DFT results

* surface-hydroxylated m-HfO2(-111) (2.3 OH_t and 2.3 OH_br per nm²), adsorbed product of the step O-MoCl4* + H2O → O-MoCl3(OH)* + HCl (earlier: MoCl5 binds at O-H and loses Cl as HCl), coverage 0.76 per nm²: r²SCAN on r²SCAN+rVV10 geometries (remark: the product may have lower forms) E_vac(with adsorbate) − E_vac(without adsorbate) 0.36 eV